Computed values

We ran r²SCAN+rVV10 on hexagonal SrNiO3 in P63/mmc (+3% uniaxial strain along [1-100]) (remark: doubtful) and found that its average electron effective mass is 1.43 m_e.

We ran r2SCAN on Ni3Cu2 in R-3m and found that its average volume per atom is 10.9 A^3/atom.

When In8Cd in I4/mmm (external pressure of 2 GPa) is calculated with PBEsol, the average volume per atom is 23.8 A^3/atom.

We ran PBEsol on Ti8SiC3 in R-3m and found that its average volume per atom is 14.4 A^3/atom.

We ran MS-B86bl on PdFe3Te8 in C2/m and found that its calculated band gap is 0.00 eV.

When Pd4Co3Fe2 in C2/m is calculated with EAM (force field), the average volume per atom is 13.0 A^3/atom.

We ran PBEsol on a free-standing 2D crystal of GeBiSbTe4 and found that its calculated band gap is 0.80 eV.

When CsVBr6 in F-43m (on the lattice of CsVCl6) is calculated with HSE06, the calculated smallest direct gap is 1.205 eV.

When NiAuAgSn2 in P3m1 is calculated with PET-OMat-S (machine-learned potential) (remark: without LO-TO splitting), the maximum zone-center phonon frequency (no LO-TO splitting) is 174 cm-1.

When LiYbS2 (lithium ytterbium sulfide) in R-3m is calculated with PBEsol, the Debye characteristic temperature from elastic data is 321.4 K.

When SrIn2S4 (strontium indium sulfide) in I422 is calculated with HSE06, the calculated smallest direct gap is 3.402 eV, the shear modulus (VRH average) is 17.82 GPa, the Young's modulus (Voigt–Reuss–Hill average) is 44.86 GPa, the elastic constant C11 is 47.67 GPa, the elastic constant C12 is 18.51 GPa and the elastic constant C13 is 12.66 GPa.

We ran LDA on NiCoFe10 in P-1 and found that its density of states within about 0.4 eV of the Fermi energy is 0.890 states/eV per atom, its spin polarisation near the Fermi level is -19.37 % and its largest on-site spin moment is 2.564 μB.